## reaction MoH2Cp2(g) + 4 CH3OH(g) → Mo(s) + 5 C2H4(g) + 4 HCHO(g)
rev-vdW-DF2 results
remark: this method missed its lab check, putting depositions too far uphill
electronic reaction energy: 4.64 eV
reaction free energy with each gas at 1 bar (200 °C): 1.00 eV
reaction free energy with each gas at 1 bar (300 °C): 0.34 eV
reaction free energy with each gas at 1 bar (400 °C): -0.32 eV

## reaction Rh(C2H4)2(acac)(g) + 9/2 CH3CH(CH3)OH(g) → Rh(s) + Hacac(g) + 9/2 CH3C(CH3)O(g) + 4 CH4(g), Hacac: acetylacetone (enol), acac: acetylacetonate
rev-vdW-DF2 results
remark: this method missed its lab check, putting depositions too far uphill
electronic reaction energy: -1.49 eV
reaction free energy with each gas at 1 bar (200 °C): -5.12 eV
reaction free energy with each gas at 1 bar (300 °C): -5.76 eV
reaction free energy with each gas at 1 bar (400 °C): -6.41 eV

## the reaction 1/2 [NiCl2]2(g) + 8 SiH2Cl2(g) → NiSi2(s) + 6 SiHCl3(g) + 5 H2(g)
rev-vdW-DF2 results
remark: this method missed its lab check, putting depositions too far uphill
electronic reaction energy: -4.12 eV
reaction free energy with each gas at 1 bar (200 °C): -4.95 eV
reaction free energy with each gas at 1 bar (300 °C): -5.08 eV
reaction free energy with each gas at 1 bar (400 °C): -5.23 eV

## reaction 3/2 RuSi(s) + Ru(tmm)(CO)3(g) → 3/2 SiO2(s) + 5/2 Ru(s) + 11/2 C(s) + 3/2 CH4(g), tmm: trimethylenemethane
r²SCAN+rVV10//rev-vdW-DF2 results
remark: this method missed its lab check, putting depositions too far uphill
electronic reaction energy: -9.46 eV
reaction free energy with each gas at 1 bar (200 °C): -8.97 eV
reaction free energy with each gas at 1 bar (300 °C): -8.88 eV
reaction free energy with each gas at 1 bar (400 °C): -8.77 eV